First-principles data

AgGaO₂ (I4̄2d, #122) by DFT (PBEsol) -> lowest optical phonon frequency at Γ (imaginary shown as negative) 33.53 cm^-1